Simulation summary

r²SCAN predicts that a Ga atom (neighbours O at 1.84, 1.85, 1.87 and 1.91 Å; nearest metal Ga at 3.20 Å; 4.09 Å from the defect) at an O vacancy (charge +1; the missing O was bonded to 4 Ga; nearest metals Ga at 1.7 Å, Ga at 2.1 Å, Ga at 2.2 Å, Ga at 2.3 Å and Ga at 3.3 Å) in amorphous Ga₂O₃ (a-Ga₂O₃) (remark: not checked against measurements; a learned potential made the glass; this method's Ga and In couplings were 30 to 70% too small in two measured radicals; the isotropic part lacks core polarization; this form is never the stable one in HSE06) has an A_iso(⁶⁹Ga) of 142 MHz, a ⁶⁹Ga principal HFCC (smallest in magnitude) of 138 MHz, a gallium-69 principal hyperfine parameter A of intermediate magnitude of 139 MHz and a largest-magnitude principal value of the ⁶⁹Ga hyperfine tensor of 150 MHz.

LAK on r2SCAN geometries predicts that a Ga atom (neighbours O at 1.82, 1.86 and 1.86 Å; nearest metal Zn at 2.96 Å; 2.03 Å from the defect) with the most spin in its sphere at an O vacancy holding one H (charge 0; as H on metal; the missing O was bonded to 1 In, 1 Ga and 1 Zn; nearest metals Ga at 2.0 Å, In at 2.0 Å, Zn at 2.1 Å, Zn at 2.8 Å and Ga at 3.0 Å) in amorphous InGaZnO4 (cooled at 3 K/ps) (remark: not checked against measurements; a learned potential made the glass; it may ionize in a larger cell; the isotropic part lacks core polarization; this form is never the stable one in HSE06) has an A_iso(⁶⁹Ga) of 1722 MHz, a ⁶⁹Ga principal HFCC (smallest in magnitude) of 1661 MHz, a gallium-69 principal hyperfine parameter A of intermediate magnitude of 1664 MHz and a largest-magnitude principal value of the ⁶⁹Ga hyperfine tensor of 1841 MHz.

LAK on r2SCAN geometries predicts that a Ga atom (neighbours O at 1.84, 1.86, 1.88 and 1.88 Å; nearest metal Ga at 3.08 Å; 4.24 Å from the defect) at an O vacancy (charge +1; the missing O was bonded to 3 Ga and 1 Zn; nearest metals Ga at 1.7 Å, Ga at 2.1 Å, Ga at 2.1 Å, Zn at 2.7 Å and Ga at 3.5 Å) in amorphous GaZnO_x (Ga/Zn = 5/1) (remark: not checked against measurements; a learned potential made the glass; the isotropic part lacks core polarization; this form is never the stable one in HSE06) has an A_iso(⁶⁹Ga) of 64.5 MHz, a ⁶⁹Ga principal HFCC (smallest in magnitude) of 61.4 MHz, a gallium-69 principal hyperfine parameter A of intermediate magnitude of 61.6 MHz and a largest-magnitude principal value of the ⁶⁹Ga hyperfine tensor of 70.5 MHz.

r²SCAN gives a Ga atom (neighbours O at 1.80, 1.84, 1.84 and 1.85 Å; nearest metal Zn at 2.79 Å; 3.42 Å from the defect) at an O vacancy holding one H (charge 0; as H on metal; the missing O was bonded to 1 Ga and 3 Zn; nearest metals Zn at 1.7 Å, Zn at 2.0 Å, Ga at 2.2 Å, Zn at 2.7 Å and Ga at 3.3 Å) in amorphous GaZnO_x (Ga/Zn = 1/1) (remark: not checked against measurements; a learned potential made the glass; this method's Ga and In couplings were 30 to 70% too small in two measured radicals; the isotropic part lacks core polarization; this form is never the stable one in HSE06) an A_iso(⁶⁹Ga) of -32.6 MHz, a ⁶⁹Ga principal HFCC (smallest in magnitude) of -31.8 MHz, a gallium-69 principal hyperfine parameter A of intermediate magnitude of -32.4 MHz and a largest-magnitude principal value of the ⁶⁹Ga hyperfine tensor of -33.6 MHz.

r²SCAN gives a Ga atom (neighbours O at 1.87, 1.91 and 1.92 Å; nearest metal Zn at 2.99 Å; 1.64 Å from the defect) with the most spin in its sphere at an O vacancy (charge +1; the missing O was bonded to 2 Ga and 1 Zn; nearest metals Ga at 1.6 Å, Zn at 2.6 Å, Ga at 2.7 Å, Ga at 2.9 Å and Ga at 3.1 Å) in amorphous phase of In-Ga-Zn-O with 1:2:1 cation stoichiometry (remark: not checked against measurements; a learned potential made the glass; this method's Ga and In couplings were 30 to 70% too small in two measured radicals; the isotropic part lacks core polarization; this form is never the stable one in HSE06) an A_iso(⁶⁹Ga) of 3134 MHz, a ⁶⁹Ga principal HFCC (smallest in magnitude) of 3062 MHz, a gallium-69 principal hyperfine parameter A of intermediate magnitude of 3063 MHz and a largest-magnitude principal value of the ⁶⁹Ga hyperfine tensor of 3278 MHz.

HSE06 on r2SCAN geometries gives a Ga atom (neighbours O at 1.81, 1.85 and 1.91 Å; nearest metal In at 3.09 Å; 2.0 Å from the defect) with the most spin in its sphere at an O vacancy (charge +1; the missing O was bonded to 2 In and 1 Ga; nearest metals Ga at 2.0 Å, In at 2.3 Å, In at 2.7 Å, Zn at 3.6 Å and Ga at 3.8 Å) in amorphous phase of In-Ga-Zn-O with 10:1:1 cation stoichiometry (remark: not checked against measurements; a learned potential made the glass; this method's Ga and In couplings were 30 to 70% too small in two measured radicals; the isotropic part lacks core polarization; this form is never the stable one in HSE06) an A_iso(⁶⁹Ga) of 1776 MHz, a ⁶⁹Ga principal HFCC (smallest in magnitude) of 1712 MHz, a gallium-69 principal hyperfine parameter A of intermediate magnitude of 1715 MHz and a largest-magnitude principal value of the ⁶⁹Ga hyperfine tensor of 1903 MHz.

HSE06 on r2SCAN geometries gives a Ga atom (neighbours O at 1.87, 1.88, 1.95 and 1.97 Å; nearest metal Ga at 2.87 Å; 1.78 Å from the defect) at an O vacancy (charge +1; the missing O was bonded to 3 Ga; nearest metals Ga at 1.8 Å, Ga at 1.8 Å, Ga at 2.0 Å, Ga at 3.3 Å and Ga at 3.5 Å) in amorphous InGaO_x (In/Ga = 1/5) (remark: not checked against measurements; a learned potential made the glass; this method's Ga and In couplings were 30 to 70% too small in two measured radicals; the isotropic part lacks core polarization; this form is never the stable one in HSE06) an A_iso(⁶⁹Ga) of 169 MHz, a ⁶⁹Ga principal HFCC (smallest in magnitude) of 156 MHz, a gallium-69 principal hyperfine parameter A of intermediate magnitude of 157 MHz and a largest-magnitude principal value of the ⁶⁹Ga hyperfine tensor of 195 MHz.